Calculated properties

compound & system & functional & remark & result \\
\hline
clean Ru(0001) & surface Ru atom (bonded to 9 Ru, and to N of the adsorbate; level with the adsorbate-free surface's top heavy atom; one of 2 alike) beside the adsorbed product of the step Ta(NMe2)5 → Ta(NMe2)4* + NMe2*, coverage 0.99 per nm² & r2SCAN ΔSCF on r2SCAN+rVV10 geometries & its lab check passed, but had no case like this; the product may have lower forms & Ru 3d5/2 core-level binding energy relative to EF (calibrated against one experimental peak) 279.81 eV; Ru 3d5/2 BE shift from the substrate signal -0.18 eV; initial-state component of the Ru 3d5/2 binding energy shift with respect to the substrate line -0.14 eV; screening component of the substrate-referenced ruthenium 3d5/2 binding-energy shift -0.04 eV \\
bare RuAl(110) & surface Ru atom (bonded to 6 Al and 4 Ru, and to F of the adsorbate; 0.1 Å above the adsorbate-free surface's top heavy atom) beside intact adsorbed CF3, coverage 1.00 per nm² & r2SCAN ΔSCF on r2SCAN+rVV10 geometries & its lab check passed, but had no case like this; its calibration, in a metal, may not carry over; at best metastable, as a reacted form is lower & Ru 3d5/2 core-level binding energy relative to EF (calibrated against one experimental peak) 278.61 eV \\